Calculated properties

titanium dioxide-II, sheared by +3.6% between the [001] and [100] axes by GGA-PBEsol (remark: without LO-TO splitting) → highest Γ-point phonon frequency 806 cm-1 [experiment: unstrained TiO2 (rutile, P42/mnm): highest zone-centre phonon 826 cm⁻¹ (single crystal, B2g mode)]
LiIrS2 [R-3m] by MACE-MPA-0 (machine-learned potential) (remark: without LO-TO splitting) → highest Γ-point phonon frequency 337 cm-1
15R-silicon carbide by non-SCC DFTB (tight binding) (remark: without LO-TO splitting) → highest Γ-point phonon frequency 802 cm-1 [experiment: highest zone-centre phonon 965 cm⁻¹ (15R, Raman)]
orthorhombic cadmium platinum tin oxide (CdPtSn2O6) [Cmmm] by GGA-PBEsol (remark: without LO-TO splitting) → highest Γ-point phonon frequency 704 cm-1
Zr2SnS2Se4 [P3m1], on the lattice of Zr2TiS2Se4 by r2SCAN+D3(BJ) (remark: without LO-TO splitting) → highest Γ-point phonon frequency 343 cm-1
Ag2CdHfS2Te2 [Fmm2] by rev-vdW-DF2 (remark: without LO-TO splitting) → highest Γ-point phonon frequency 333 cm-1
rhombohedral Ta-Co-Cu compound Ta2Co3Cu [R-3m] by CHGNet 0.3.0 (machine-learned potential) (remark: without LO-TO splitting) → highest Γ-point phonon frequency 278 cm-1
monoclinic Ca3Tl3SeS2Cl3 [Cm] by rVV10 (remark: without LO-TO splitting) → highest Γ-point phonon frequency 242 cm-1
orthorhombic Au2SbTe [Amm2] by MACE-MPA-0 (machine-learned potential) (remark: without LO-TO splitting) → highest Γ-point phonon frequency 137 cm-1
cubic Li-Ti-Pt-Al compound LiTiPtAl [F-43m] by GGA-PBEsol (remark: without LO-TO splitting) → highest Γ-point phonon frequency 443 cm-1
rhombohedral Mg2AsH [R-3m] by GGA-PBEsol (remark: without LO-TO splitting) → highest Γ-point phonon frequency 653 cm-1
cubic Cr-Ni compound Cr2Ni [Fd-3m], fixed Cr2Ir cell by PET-OMat-S (machine-learned potential) (remark: without LO-TO splitting) → highest Γ-point phonon frequency 261 cm-1
orthorhombic NiAgC4N4 [Cmcm] by r2SCAN+D3(BJ) (remark: without LO-TO splitting) → highest Γ-point phonon frequency 2263 cm-1
ZrTeHBr [R3m], on the lattice of ZrTeHI by SevenNet-0+D3(BJ) (machine-learned potential) (remark: without LO-TO splitting) → highest Γ-point phonon frequency 1034 cm-1
rhombohedral Au-Ag-Zn compound Au3AgZn4 [R-3m] by r²SCAN (remark: without LO-TO splitting) → highest Γ-point phonon frequency 159 cm-1
monoclinic magnesium silver indium sulfide (Mg2AgInS4) [Cm] by GGA-PBEsol (remark: without LO-TO splitting) → highest Γ-point phonon frequency 380 cm-1